PBEsol ΔSCF on r2SCAN+rVV10 geometries run on am-Al2O3 with a surface F concentration of 7.2 at./nm², surface F atom (bonded to 2 Al; 0.1 Å above the adsorbate-free surface's top heavy atom) beside intact adsorbed TaCl5, θ = 0.90 nm⁻² (remark: its lab check passed, but had no case like this; one small patch, and a learned potential made the glass; the surface is metastable, as it has a lower form; a bond of the surface opens) finished: core-level F 1s binding energy (from the vacuum level of the adsorbate-free surface, calibrated to one measured line) = 692.81 eV
RPBE//rev-vdW-DF2 run on elementary step NH2(ads) + O(ads) → NH(ads) + OH(ads) on tetragonal MoSi2(112) with Si termination (remark: not checked against measurements) finished: reaction energy (each species adsorbed separately) = -0.04 eV
rev-vdW-DF2 run on acetone adsorbed on bare Cu(111), molecular adsorbate, areal density 1.14 nm⁻² (remark: the same calculation in r2SCAN+rVV10 missed its lab check) finished: adsorption energy (negative if bound) = -0.45 eV
optB88-vdW//rev-vdW-DF2 run on decomposition of surface-bound CHCHCHCH(C)O to surface-bound CHCCHCH(C)O and hydrogen adatom on Mo(111) (remark: the same calculation in rev-vdW-DF2 missed its lab check) finished: activation barrier from the adsorbed reactant = 0.92 eV